First-principles data

Task: estimate the r2SCAN+rVV10//rev-vdW-DF2 result for the bond scission of adsorbed CH3CH2CHCH2 that gives CH3CHCHCH2* and H* on rhodium (100) (remark: the same calculation in rev-vdW-DF2 missed its lab check).
Answer: activation barrier from the adsorbed reactant 0.14 eV and energy of the transition state relative to the gas-phase reactant -1.69 eV

Task: estimate the RPBE//rev-vdW-DF2 result for cyclo[CCH(O)CH2CH2CHCHCH2CH2]* → cyclo[CCH(O)CH2CH2CCHCH2CH2]* + H* on Ir(100).
Answer: activation barrier from the adsorbed reactant 0.13 eV

Q: What does rev-vdW-DF2 give for the reaction SiCH3* → CH3* + Si* on Si-terminated NiSi2(111) precovered with 5.2 CH3 per nm² (in-plane cell area 1.15 nm²) (remark: this method missed its lab check on clean surfaces' barriers)?
A: The activation barrier from the adsorbed reactant is 1.04 eV, the reverse activation barrier from the separately adsorbed products is 1.24 eV and the energy of the transition state less that on the clean surface, both relative to the gas is 0.16 eV.

Q: What does r2SCAN+rVV10//rev-vdW-DF2 give for the reaction SiCH3* → CH3* + Si* on Si-terminated HfSi(210) (axes b < c < a) (remark: the same calculation in rev-vdW-DF2 missed its lab check)?
A: The activation barrier from the adsorbed reactant is 0.78 eV.

Task: estimate the optB88-vdW//rev-vdW-DF2 result for the reaction N2H4* → 2 NH2* on Ru(10-15) precovered with 1.8 PhEt per nm² (1.69 nm² cell, PhEt: ethylbenzene) (remark: the same calculation in rev-vdW-DF2 missed its lab check on clean surfaces' barriers).
Answer: activation barrier from the adsorbed reactant 0.31 eV and reverse activation barrier from the separately adsorbed products 2.96 eV

Task: estimate the RPBE//rev-vdW-DF2 result for the reaction Ru(acac)(CO)2* → Ru(CO)2* + acac* on Al/Ru-terminated RuAl(110) (acac: acetylacetonate) (remark: DFT didn't follow the whole path).
Answer: activation barrier from the adsorbed reactant 1.03 eV

Task: estimate the r2SCAN+rVV10//rev-vdW-DF2 result for the surface reaction CH3CH2OH_ads → CH3CH2O_ads + H_ads on Mo(110) with 4.5 × 10¹⁴ cm⁻² of preadsorbed N(CH3)2 (in-plane cell area 1.12 nm²) (remark: the same calculation in rev-vdW-DF2 missed its lab check on clean surfaces' barriers; the layer rearranges into a higher form than its reference, and a lower one may exist).
Answer: activation barrier from the adsorbed reactant 0.22 eV and reverse activation barrier from the separately adsorbed products 2.06 eV

Q: What does optB88-vdW//rev-vdW-DF2 give for SiH3CH3* dissociating to SiH2CH3* + H* on Ni/Si-terminated NiSi(111) at 1.9 Me-amd/nm² (1.54 nm² cell, Me-amd: N,N'-dimethylacetamidinate) (remark: the same calculation in rev-vdW-DF2 missed its lab check on clean surfaces' barriers; the search may have missed a lower arrangement of the layer)?
A: The activation barrier from the adsorbed reactant is 0.48 eV and the energy of the transition state relative to the gas-phase reactant is -0.02 eV.

Q: What does RPBE//rev-vdW-DF2 give for the reaction Al(dmap)(CH3)2* → Al(CH3)2* + dmap* on Al/Cu-terminated θ-CuAl2(101) (dmap: 1-dimethylamino-2-propoxide) (remark: DFT didn't follow the whole path)?
A: The activation barrier from the adsorbed reactant is 0.89 eV and the energy of the transition state relative to the gas-phase reactant is 0.70 eV.

Task: estimate the r2SCAN+rVV10//rev-vdW-DF2 result for the surface reaction SiH3OCH3* → SiH2OCH3* + H* over ZrSi2(021), Si-terminated, axes c < a < b (remark: the same calculation in rev-vdW-DF2 missed its lab check).
Answer: activation barrier from the adsorbed reactant 0.43 eV and energy of the transition state relative to the gas-phase reactant -0.62 eV

Q: What does optB88-vdW//rev-vdW-DF2 give for *CH2CCHCCH → *CH2CCH + *CHC on the Al-terminated (100) facet of NiAl (remark: the same calculation in rev-vdW-DF2 missed its lab check)?
A: The activation barrier from the adsorbed reactant is 1.37 eV and the energy of the transition state relative to the gas-phase reactant is -3.19 eV.

Task: estimate the optB88-vdW//rev-vdW-DF2 result for the reaction HfH(cyclo[CCHCHCHCH])(Cp)* → HfH(cyclo[CCHCHCHCH])* + (Cp)* on Hf/N-terminated HfN(100) (remark: the same calculation in rev-vdW-DF2 missed its lab check).
Answer: activation barrier from the adsorbed reactant 0.84 eV

Task: estimate the optB88-vdW//rev-vdW-DF2 result for CHN(CH)CH2CHN* → CHN(CH)CHCHN* + H* on Co/Si-terminated CoSi2(110) (remark: the same calculation in rev-vdW-DF2 missed its lab check).
Answer: activation barrier from the adsorbed reactant 0.90 eV

Q: What does r2SCAN+rVV10//rev-vdW-DF2 give for the reaction CH3CHC* → CH2CHC* + H* on Sc/Si-terminated ScSi(010) (axes c < a < b) (remark: the same calculation in rev-vdW-DF2 missed its lab check)?
A: The activation barrier from the adsorbed reactant is 0.94 eV.

Task: estimate the optB88-vdW//rev-vdW-DF2 result for the reaction SiH3CH3* → CH3* + SiH3* on Si-terminated IrSi(011) (axes b < a < c) precovered with 8.9 CH3 per nm² (1.57 nm² cell) (remark: the same calculation in rev-vdW-DF2 missed its lab check on clean surfaces' barriers; the layer rearranges into a lower form than its reference; the layer has a lower arrangement that the search missed; the barrier may be too high, as the path starts above the reactants' lowest state; counts from the reactant's rearranged layer; the top may be too high, as its layer is in a higher form than the reactant's; the barrier may be too low, as DFT didn't follow the whole path).
Answer: activation barrier from the adsorbed reactant 3.01 eV

Q: What does RPBE//rev-vdW-DF2 give for Si3H8(a) → SiH3SiHSiH3(a) + H(a) on Si-terminated t-MoSi2(112) predosed to a coverage of 5.6 I atoms/nm² (in-plane cell area 1.24 nm²) (remark: the surface itself rearranges; the barrier may be far too high, as the path may not begin at the reactant's lowest pose; the layer rearranges into a higher form than its reference, and a lower one may exist; the search may have missed a lower arrangement of the layer; the reactant is unbound in this method, so this means little)?
A: The activation barrier from the adsorbed reactant is 2.22 eV.

Task: estimate the optB88-vdW//rev-vdW-DF2 result for AlH2(dmap)* → AlH2* + dmap* on the Al-terminated Ni2Al3(10-11) surface (dmap: 1-dimethylamino-2-propoxide) (remark: the same calculation in rev-vdW-DF2 missed its lab check; the surface itself rearranges; the barrier may be too low, as DFT didn't follow the whole path; DFT didn't follow the whole path).
Answer: activation barrier from the adsorbed reactant 1.43 eV and energy of the transition state relative to the gas-phase reactant -1.11 eV

Task: estimate the optB88-vdW//rev-vdW-DF2 result for the bond scission of adsorbed Al(CH3)3Cl that gives Al(CH3)3* and Cl* on nickel (111) (remark: the same calculation in rev-vdW-DF2 missed its lab check; a bond is so stretched that an adsorbate may be little more than its pieces; further bonds break past the saddle).
Answer: activation barrier from the adsorbed reactant 0.21 eV

Q: What does rev-vdW-DF2 give for SiCl3N(CH3)2* → SiCl2N(CH3)2* + Cl* on Si/Ti-terminated Ti5Si3(0001) (remark: this method missed its lab check; the program warned about an electronic state; the saddle is mainly another motion than the bond's breaking)?
A: The activation barrier from the adsorbed reactant is 0.05 eV and the energy of the transition state relative to the gas-phase reactant is -1.06 eV.

Q: What does r2SCAN+rVV10//rev-vdW-DF2 give for the reaction Pt(CO)* → Pt* + CO* on Si-terminated PtSi(011) (axes b < a < c) precovered with 12.7 Pt per nm² (in-plane cell area 1.58 nm²) (remark: the same calculation in rev-vdW-DF2 missed its lab check on clean surfaces' barriers; the surface itself rearranges; the layer rearranges into a lower form than its reference; the layer has a lower arrangement that the search missed; the barrier may be too high, as the path starts above the reactants' lowest state; counts from the reactant's rearranged layer; the top may be too high, as its layer is in a higher form than the reactant's; the layer is metastable)?
A: The activation barrier from the adsorbed reactant is 0.67 eV.

Q: What does RPBE//rev-vdW-DF2 give for the reaction SiH3Cl* → SiH3* + Cl* on Si-terminated C54-TiSi2(111) precovered with 3.9 (Cp) per nm² (in-plane cell area 1.82 nm²) (remark: the layer has a lower arrangement that the search missed; the surface itself rearranges; DFT didn't follow the whole path; the reactant is unbound in this method, so this means little)?
A: The activation barrier from the adsorbed reactant is 1.52 eV.

Task: estimate the optB88-vdW//rev-vdW-DF2 result for the reaction ScCp3* → Sc(cyclo[CCHCHCHCH])Cp2* + H* on Al/Sc-terminated Al3Sc(111) precovered with 6.9 CH3 per nm² (in-plane cell area 2.03 nm²) (remark: the same calculation in rev-vdW-DF2 missed its lab check on clean surfaces' barriers; the surface itself rearranges; the layer rearranges into a higher form than its reference, and a lower one may exist).
Answer: activation barrier from the adsorbed reactant 1.27 eV and energy of the transition state relative to the gas-phase reactant 0.43 eV